Computed values

Calculations on a neutral tin vacancy (site 1 of 2) in ordered Sn$_{0.25}$Ge$_{0.125}$Si$_{0.625}$ (R3m) (supercell of 32 atoms) with DFT (PBEsol) yield a density of states within about 0.4 eV of the Fermi energy of 0.148 states/eV per atom.